crystal & space group & system & theory & remark & result \\
\hline
α-cristobalite SiO2(101) with 4.9 single silanols per nm² & - & Sb atom (in C6H18ClSb2Si2; bonded to 2 Si and Sb) of the adsorbed product of the step O-SbCl2* + Sb(SiMe3)3 → O-SbCl(Sb(SiMe3)2)* + SiMe3Cl (earlier: SbCl3 binds at O-H and loses Cl as HCl), coverage 0.61 per nm² & r2SCAN on r2SCAN+rVV10 geometries & the product may have lower forms & Bader charge of Sb (ground state) -0.46 e \\
Mo$_3$Si & Pm$\bar{3}$n & one extra Sb atom, Si-site kick-out, with the displaced Si kept in the cell & r2SCAN & - & Bader charge of Sb -0.57 e; magnetic moment of Sb 0 μB; relaxation volume 28.4 Å³; shortest Sb-Mo distance 2.77 Å \\
RuAl & Pm$\bar{3}$m & antimony diffusing by the vacancy mechanism, substitutional on the Al site, paired with V_Al & r2SCAN & a structure wasn't relaxed in its final electronic state & Bader charge of Sb (at the transition state) 0.66 e; magnetic moment of Sb (at the transition state) 0 μB; relaxation volume (at the transition state) 8.2 Å³; shortest Sb-Ru distance (at the transition state) 2.42 Å \\